## chalcopyrite ZnSiAs2 [I-42d]
hybrid DFT (HSE06) results
bulk modulus calculated with the HSE06 hybrid functional: 76 GPa
elastic shear modulus μ at the HSE06 level: 47 GPa
HSE06 Young's modulus: 118 GPa